## tetragonal barium scandium antimonide BaScSb in P4/nmm
r2SCAN+rVV10 results
plasma frequency along a: 1.82 eV
plasma frequency along b: 1.82 eV
plasma frequency along c: 1.62 eV
highest plasma frequency of any direction: 1.82 eV

## BaMo3Te3 in P63/m
r2SCAN+rVV10 results
plasma frequency along a: 0.79 eV
plasma frequency along b: 0.79 eV
plasma frequency along c: 4.04 eV
highest plasma frequency: 4.04 eV
ratio of the highest to the middle plasma frequency: 5.1

## trigonal intermetallic Au₂Sn in P3̄m1
r2SCAN+rVV10 results
plasma frequency along a: 8.88 eV
plasma frequency along b: 8.88 eV
plasma frequency along c: 8.34 eV
highest plasma frequency of any direction: 8.88 eV

## tetragonal Cu₂SeS in P4̄m2
r2SCAN+rVV10 results
plasma frequency along a: 5.49 eV
plasma frequency along b: 5.49 eV
plasma frequency along c: 4.67 eV
highest plasma frequency of any direction: 5.49 eV